First-principles data

Q: What does r2SCAN+SOC give for intermetallic MgTiPdIn (space group No. 99)?
A: The density of states within about 0.4 eV of the Fermi energy is 0.728 states/eV per atom.

Task: estimate the DFT-LDA result for Ni<sub>6</sub>RuIrGe<sub>2</sub>Si<sub>6</sub> (space group No. 146) (remark: doubtful: it includes the strain energy of another functional's geometry).
Answer: formation energy referenced to the R3 phases of RuNi<sub>3</sub>GeSi<sub>3</sub> and IrNi<sub>3</sub>GeSi<sub>3</sub> -2.173 meV atom⁻¹

Task: estimate the DFT (PBEsol) result for the intermetallic VMo<sub>5</sub>(100) surface (space group No. 65) (d<sub>slab</sub> = 6.6 Å).
Answer: E<sub>surf</sub> 3.2 J/m2

Q: What does HSE06 hybrid DFT give for the (11-20) facet of calcium antimonide CaSb (space group No. 160) (d<sub>slab</sub> = 4.8 Å) (remark: doubtful: it includes the strain energy of another functional's geometry)?
A: The E<sub>surf</sub> is 0.6 J/m2.